Calculated properties

Task: estimate the LAK on r²SCAN geometries result for an O atom (bonded to 1 In and 2 Zn at 1.87 to 2.09 Å) in amorphous InGaZnO4 (cooled at 3 K/ps) (defect-free, quenched sample 5) (remark: such values missed their lab check; a learned potential made the glass).
Answer: C_Q(¹⁷O) 4.58 MHz